Computed values

Ag2Ba2CeS5 in C2/m
functional: r2SCAN+rVV10 shifted to the HSE06 gap
n(589 nm) at 19° from the a axis: 2.67
index of refraction along b at a wavelength of 589 nm: 2.75
principal refractive index at 589 nm (axis inclined 47° to c): 2.95

Ag3C6K2N6Na in P-31m
functional: r2SCAN shifted to the HSE06 gap
refractive index at 589 nm (E ⊥ c): 1.72
n (E ∥ c, λ = 589 nm): 1.84

FeO3Y in R-3c
functional: r2SCAN+U shifted to the HSE06 gap
refractive index at 589 nm (E ⊥ c): 2.29
n (E ∥ c, λ = 589 nm): 2.19

F8K2PbRb in P2/m
functional: r2SCAN shifted to the HSE06 gap
n (E ∥ c, λ = 589 nm): 1.40
index of refraction along b at a wavelength of 589 nm: 1.42
na(589 nm): 1.52

HNbPo2 in R3m
functional: r2SCAN+rVV10 shifted to the HSE06 gap
refractive index at 589 nm (E ⊥ c): 5.07
n (E ∥ c, λ = 589 nm): 4.50

K2VF5·H2O in C2/c
functional: r2SCAN+U shifted to the HSE06 gap
index of refraction along b at a wavelength of 589 nm: 1.42
n(589 nm) at 42° from the a axis: 1.44
principal refractive index at 589 nm (axis inclined 34° to c): 1.47

Fe2Mo3NaO12 in P-1
functional: r2SCAN+U shifted to the HSE06 gap
index of refraction at 25° to the b-axis for a wavelength of 589 nm: 2.08
principal refractive index at 589 nm (axis inclined 39° to c): 2.13
n(589 nm) at 3° from the a axis: 2.16

AcCa2KSe4 in P2/m
functional: r2SCAN+rVV10 shifted to the HSE06 gap
n(589 nm) at 35° from the a axis: 2.36
index of refraction along b at a wavelength of 589 nm: 2.37
principal refractive index at 589 nm (axis inclined 17° to c): 2.43

Ge2S6Si in Ibam
functional: r2SCAN shifted to the HSE06 gap
na(589 nm): 2.44
index of refraction along b at a wavelength of 589 nm: 2.41
n (E ∥ c, λ = 589 nm): 2.44

CdCoNa2O4 in I-4
functional: r2SCAN+U shifted to the HSE06 gap
refractive index at 589 nm (E ⊥ c): 2.48
n (E ∥ c, λ = 589 nm): 2.02

Cs4O4Rh in I4/m
functional: r2SCAN+rVV10 shifted to the HSE06 gap
refractive index at 589 nm (E ⊥ c): 2.25
n (E ∥ c, λ = 589 nm): 1.90

Sr3PbH2 in Cmcm
functional: r2SCAN+rVV10 shifted to the HSE06 gap
na(589 nm): 2.01
index of refraction along b at a wavelength of 589 nm: 2.91
n (E ∥ c, λ = 589 nm): 2.95

At4Li2Zn in I-42m
functional: r2SCAN+rVV10 shifted to the HSE06 gap
refractive index at 589 nm (E ⊥ c): 2.18
n (E ∥ c, λ = 589 nm): 2.17

Hf2Pt4Sb4Zr in I-42m
functional: r2SCAN shifted to the HSE06 gap
refractive index at 589 nm (E ⊥ c): 5.18
n (E ∥ c, λ = 589 nm): 5.05

BrCd2Cl3 in Pm
functional: r2SCAN+rVV10 shifted to the HSE06 gap
n(589 nm) for E ⊥ bc: 1.90
n (E ∥ c, λ = 589 nm): 1.93
index of refraction along b at a wavelength of 589 nm: 1.94

(N2H6)(C2O2N8) in P-1
functional: r2SCAN+rVV10 shifted to the HSE06 gap
n(589 nm) at 52° from the a axis: 1.52
index of refraction at 45° to the b-axis for a wavelength of 589 nm: 2.01
principal refractive index at 589 nm (axis inclined 30° to c): 2.03

Ce2PbRb2S6 in C2/m
functional: r2SCAN+rVV10 shifted to the HSE06 gap
refractive index n for 589 nm light polarised normal to (001): 2.31
na(589 nm): 2.93
index of refraction along b at a wavelength of 589 nm: 2.96

CaVAs2O7 in P21/c
functional: r2SCAN+U shifted to the HSE06 gap
n(589 nm) at 7° from the a axis: 1.84
index of refraction along b at a wavelength of 589 nm: 1.90
refractive index (589 nm, nearly ⊥ ab plane): 1.91

Br6CsSrU in P-31c
functional: r2SCAN+U shifted to the HSE06 gap
refractive index at 589 nm (E ⊥ c): 1.71
n (E ∥ c, λ = 589 nm): 1.69

KPtRbS2 in Imm2
functional: r2SCAN+rVV10 shifted to the HSE06 gap
na(589 nm): 2.73
index of refraction along b at a wavelength of 589 nm: 2.35
n (E ∥ c, λ = 589 nm): 2.03

HfMg2O4 in C2/m
functional: r2SCAN shifted to the HSE06 gap
n(589 nm) at 23° from the a axis: 1.72
principal refractive index at 589 nm (axis inclined 40° to c): 1.81
index of refraction along b at a wavelength of 589 nm: 1.83

Li2Pu2Br7 in P-1
functional: r2SCAN+rVV10 shifted to the HSE06 gap
n(589 nm) at 31° from the a axis: 1.60
index of refraction at 41° to the b-axis for a wavelength of 589 nm: 1.72
index of refraction at 49° to the b-axis for a wavelength of 589 nm: 1.76

CsIn2PuBr6 in P1
functional: r2SCAN+rVV10 shifted to the HSE06 gap
index of refraction at 9° to the b-axis for a wavelength of 589 nm: 1.93
n(589 nm) at 28° from the a axis: 1.99
refractive index (589 nm, nearly ⊥ ab plane): 2.00

Ba2S5W in I4mm
functional: r2SCAN+rVV10 shifted to the HSE06 gap
refractive index at 589 nm (E ⊥ c): 3.24
n (E ∥ c, λ = 589 nm): 2.81